First-principles data

With GGA-PBEsol, we obtain for Ni2Cu2N in P4/mmm, tetragonal (uniaxial strain ε = -0.8% along [110]) a strain averaged over the two transverse directions of 0.290 %.
Calculations on FeNi in Pm-3m with DFT-LDA yield a N(E) within ~0.2 eV of EF of 1.639 states/eV per atom, a spin polarization P close to the Fermi level of -83.54 % and a maximum local spin moment of 2.583 μB. In experiments on Fe0.5Ni0.5 (alloy, Fm-3m), the ordered moment is 2.54 μB (single crystal, for Fe, 300 K, disordered, neutron scattering).